Al1 Se1 Si1 [R$\bar{3}$m, no. 166]; r2SCAN+D4; formation energy: -0.56 eV/atom
Al4 C5 Hf4 [P$\bar{6}$m2, no. 187]; r²SCAN; density: 8.53 g/cm³; energy above competing phases: 64 meV/atom; cohesive energy: 6.66 eV/atom; states at Fermi level: 0.17 per eV per atom
Bi1 Sb3 Te6 [C2/m, no. 12]; AMSET without the carriers' screening of phonons (r2SCAN's bands fitted to HSE06's, with spin-orbit coupling); Seebeck coefficient with 10¹⁹ holes per cm³ at 600 K by AMSET: 211 μV/K; rate at which polar phonons scatter holes in the pure crystal at 600 K: 59.2 per ps; share of polar phonons in the pure crystal's scattering of holes at 600 K: 76 %; conductivity with 10¹⁹ holes per cm³ at 600 K by AMSET: 234 S/cm
Cl1 Cs4 I1 [R$\bar{3}$m, no. 166]; vdW-DF3-opt2; net magnetic moment: 0.00 μB/atom
Mo1 Te1 [P6$_3$/m, no. 176]; r²SCAN; shear modulus: 9 GPa; Young's modulus: 23 GPa
Ge5 O12 Pb1 [P2, no. 3]; HSE06; computed least direct gap: 2.54 eV; computed band gap with spin-orbit coupling: 2.56 eV
orpiment (As$_2$S$_3$), (010) surface; r2SCAN+rVV10; surface energy: 0.17 J/m2
Ba1 Ga2 Si4 [Fddd, no. 70], (133) surface; r²SCAN; work function: 3.94 eV